With PBEsol ΔSCF on r2SCAN+rVV10 geometries, we obtain for an O atom (in C3H7Cl3MoO; bonded to C and Mo) of the adsorbed product of the step O-MoCl4* + iPrOH → O-MoCl3(OiPr)* + HCl (earlier: MoCl5 binds at O-H and loses Cl as HCl) on α-cristobalite SiO2(101) with 4.9 single silanols per nm² (coverage 0.61 per nm²) (remark: its lab check passed, but had no case like this; the product may have lower forms) a core-level O 1s binding energy (from the vacuum level of the adsorbate-free surface, calibrated to one measured line) of 537.89 eV and a core-level O 1s binding-energy shift (relative to the substrate's own line) of -0.05 eV. With r2SCAN ΔSCF on r2SCAN+rVV10 geometries, we obtain for a surface O atom (bonded to 3 Al; accepting an H bond from O; 2.9 Å below the adsorbate-free surface's top heavy atom) beside reacted MeSO3H (split into CH3O3S (on Al) and H (on O)) on am-Al2O3 with a surface OH concentration of 7.2 per nm² (areal coverage of 0.90 per square nanometer) (remark: its lab check passed, but had no case like this; one small patch, and a learned potential made the glass; the surface is metastable, as it has a lower form; other products may be lower) a core-level O 1s binding energy (from the vacuum level of the adsorbate-free surface, calibrated to one measured line) of 536.27 eV, a core-level O 1s binding-energy shift (relative to the substrate's own line) of 0.24 eV, an initial-state part of the O 1s shift (relative to the substrate's own line) of 0.16 eV and a final-state (screening) part of the O 1s shift (relative to the substrate's own line) of 0.08 eV.